1. Ag2PdF5 (space group C2/c, no. 15): r2SCAN bulk modulus 60 GPa